Crystal & Space group & Theory & CBM effective mass [mₑ] \\
\hline
CdLaCsSe₃ & Cmcm & r2SCAN & 0.30 \\